When a neutral missing Nb atom (9-fold site) in Nb$_{3}$Te$_{2}$ (I4/mmm) (25-atom supercell, Te-rich conditions) is calculated with PET-OMAD-S (machine-learned potential) (remark: doubtful: it includes the strain energy of another functional's geometry), the formation energy E$_{f}$ is 1.5 eV.
When a neutral Si-on-Ge antisite in LaIrGe2Si (I4mm) (25-atom cell, from the pure elements) is calculated with rev-vdW-DF2 (remark: doubtful: it includes the strain energy of another functional's geometry), the formation energy E$_{f}$ is -0.3 eV.
When a neutral Zr vacancy (site 2 of 3) in Zr5P2S4 (R-3m) (33-atom cell, from the pure elements) is calculated with rVV10, the formation energy E$_{f}$ is 1.8 eV.
When a neutral Sb vacancy (site 5 of 6) in In2GaAl3Sb6 (Pm) (24-atom cell, from the pure elements) is calculated with r²SCAN, the formation energy E$_{f}$ is 2.9 eV.
We ran rVV10 on a neutral missing S atom (site 2 of 5) in Pt$_{3}$S$_{5}$Se$_{5}$Ti$_{2}$ (P3m1) (45 atoms per supercell, pure elements as reference) and found that its formation energy E$_{f}$ is 1.7 eV.
We ran WC on neutral Sc on the Bi site in BiO$_{3}$Sc (P-1) (30 atoms per supercell, pure elements as reference) (remark: doubtful: it includes the strain energy of another functional's geometry) and found that its formation energy E$_{f}$ is -5.1 eV.
When neutral C at an interstitial site in N$_{2}$Ti$_{4}$Zn (Cmcm) (42 atoms per supercell, pure elements as reference) is calculated with mBEEF (remark: doubtful: it includes the strain energy of another functional's geometry), the formation energy E$_{f}$ is 1.3 eV.
When a neutral missing Te atom (next to 4 Ge and 2 Sn) in Ge$_{3}$SeSnTe$_{3}$ (Cm) (48 atoms per supercell, pure elements as reference) is calculated with HSE, the formation energy E$_{f}$ is 2.2 eV.